Relaxed structures from a DFT study of a free-standing (100) film of 8 cation layers cut from tetragonal (P42/nmc) HfO2; indexed on a 3.6 × 3.6 × 5.2 Å cell, with 3 × (O replaced by NH) on each face per 37 Å² cell

They can include metastable forms, forms that only their symmetry keeps from distorting, and reference structures, such as a clean host or a free molecule. Many lattices were held, and may come from another functional. Learned potentials proposed many of the starting structures, and made any amorphous part.

A film (6 H, 16 Hf, 6 N and 26 O atoms), relaxed in r2SCAN+rVV10:
54
Lattice="5.1571 0 0 0 7.1306 0 0 0 30.6" pbc="T T F"
H 3.126 1.584 7.004
H 0.473 5.285 7.799
H 4.478 1.597 7.913
N 3.457 1.595 7.971
N 1.237 5.255 8.471
O 1.198 1.652 9.036
O 3.658 5.275 8.996
Hf 2.425 3.474 9.095
Hf 2.454 6.991 9.124
O 3.951 3.169 10.425
Hf 5.126 5.191 10.396
O 3.863 0.194 10.641
N 1.374 3.69 10.824
O 1.274 6.794 10.77
Hf 0.292 1.737 10.892
O 1.801 1.604 12.245
O 4.24 5.128 12.259
Hf 2.765 3.501 12.452
Hf 2.899 7.06 12.577
O 4.282 1.935 12.689
O 1.84 5.379 12.94
O 1.477 3.269 14.141
O 4.245 6.954 14.11
Hf 0.263 5.29 14.189
O 1.578 0.26 14.493
Hf 0.075 1.728 14.519
O 4.059 3.742 14.529
O 3.8 1.613 16.023
Hf 2.608 3.648 15.983
O 1.188 5.16 15.999
Hf 2.362 0.032 16.382
O 1.196 2.097 16.393
O 3.62 5.543 16.459
O 0.725 7.107 17.573
O 3.459 3.411 17.866
Hf 4.961 1.858 17.95
Hf 4.841 5.428 18.108
O 3.443 0.342 18.276
O 0.779 3.728 18.332
O 1.082 1.583 19.69
Hf 2.339 3.723 19.662
O 1.203 5.746 19.779
N 3.759 5.265 19.95
Hf 2.644 0.109 20.195
O 3.663 2.165 20.196
O 1.304 3.655 21.438
Hf 0.025 5.498 21.424
Hf 0.085 1.897 21.457
O 4.04 0.116 21.672
N 1.332 0.187 22.021
N 4.266 3.709 22.638
H 3.248 3.691 22.721
H 2.037 0.181 22.754
H 4.621 3.737 23.596
